Computed values

K₂AgVS₄ in Fddd by r²SCAN+rVV10 -> hole effective mass along the a axis 0.77 m0, b-axis hole effective mass 1.6 m0, hole eff. mass (c direction) 3.0 m0
C₂₂H₃₀O₄S₂Si₂ in P1̄ by r²SCAN+rVV10 -> hole effective mass mh* at 13° from the (100) normal 30 m0
AuCrSnS₃ in Cmcm by DFT (r2SCAN) -> b-axis hole effective mass 1.1 m0, hole effective mass along the a axis 1.3 m0, hole eff. mass (c direction) 2.1 m0
K₂PbHfTe₄ in P2/m by r²SCAN+rVV10 -> effective mass of holes at 4° to the a-axis 0.25 m0, b-axis hole effective mass 0.46 m0, mh at 4° to the (001) plane normal 2.4 m0
Sr₂(CN₂)F₂ in P3̄m1 by DFT (r2SCAN) -> mh (∥ ab) 12 m0
Na3NpPu3S8 in R-3m by r²SCAN+rVV10 -> mh (∥ ab) 7.6 m0
RbCdInP₂ in C2/m by r²SCAN+rVV10 -> b-axis hole effective mass 0.26 m0, hole effective mass along the a axis 3.1 m0, hole effective mass mh* normal to the (001) plane 14 m0
SrMnNpO5 in P-1 by r²SCAN+U -> effective mass of holes at 8° to the a-axis 2.1 m0, hole effective mass at 19° from [011] 2.7 m0, hole effective mass at 9° from [011̄] 18 m0
Ba₃Cu₂F₁₂ in Pnnm by DFT (r2SCAN) -> b-axis hole effective mass 20 m0
Sr₂CoSbO₆ in C2/m by r²SCAN+U -> b-axis hole effective mass 0.55 m0, valence-band hole effective mass at an angle of 2° to c 1.2 m0, hole effective mass mh* at 2° from the (100) normal 21 m0
C13H20O2 in Cc by r²SCAN+rVV10 -> mh at 17° to the (001) plane normal 3.9 m0, b-axis hole effective mass 21 m0, effective mass of holes at 17° to the a-axis 22 m0
FeTe₂O₅ in Pna2₁ by r²SCAN+U -> hole effective mass along the a axis 19 m0
IrAsP in P2₁/c by DFT (r2SCAN) -> hole effective mass mh* at 9° from the (100) normal 0.20 m0, b-axis hole effective mass 0.82 m0, valence-band hole effective mass at an angle of 9° to c 0.84 m0
K3Er2BiTe6 in C2/m by r²SCAN+rVV10 -> hole effective mass along the a axis 1.3 m0, b-axis hole effective mass 1.4 m0, hole effective mass mh* normal to the (001) plane 4.4 m0
AlPO₄ in P1̄ by DFT (r2SCAN) -> effective mass of holes at 2° to the a-axis 5.9 m0, effective hole mass along a direction 18 degrees from the crystallographic b axis 27 m0, mh at 17° to the (001) plane normal 49 m0
C₇H₃AgN₂O₂S in P2₁/c by r²SCAN+rVV10 -> hole effective mass at 18° from [101̄] 1.3 m0, b-axis hole effective mass 3.2 m0, hole effective mass at 6° from [101] 47 m0
SrHg4F10 in I4/m by DFT (r2SCAN) -> mh (∥ ab) 16 m0, hole eff. mass (c direction) 12 m0
AgHBr₃ in P1̄ by r²SCAN+rVV10 -> effective hole mass along a direction 4 degrees from the crystallographic b axis 0.70 m0, effective mass of holes at 11° to the a-axis 6.0 m0, mh at 10° to the (001) plane normal 32 m0
TlPm(SeO₃)₂ in C2/c by DFT (r2SCAN) -> b-axis hole effective mass 1.6 m0, effective mass of holes at 5° to the a-axis 2.0 m0, mh at 5° to the (001) plane normal 14 m0
NaBaSc(BO₃)₂ in R3̄ by DFT (r2SCAN) -> mh (∥ ab) 1.4 m0
C₁₁H₁₁NO₆ in P1̄ by r²SCAN+rVV10 -> hole effective mass at 2° from [11̄1̄] 1.3 m0, hole effective mass at 26° from [111] 27 m0
InAlTe3 in P21/c by r²SCAN+rVV10 -> hole effective mass mh* at 17° from the (100) normal 0.53 m0, b-axis hole effective mass 1.1 m0, valence-band hole effective mass at an angle of 17° to c 1.5 m0
Rb₂Li₃GaS₄ in Ibam by DFT (r2SCAN) -> hole eff. mass (c direction) 1.1 m0, hole effective mass along the a axis 2.1 m0, b-axis hole effective mass 4.2 m0
Gd(HF)(BF₄)₂F in P2₁/m by DFT (r2SCAN) -> b-axis hole effective mass 2.5 m0, hole effective mass at 2° from [101] 42 m0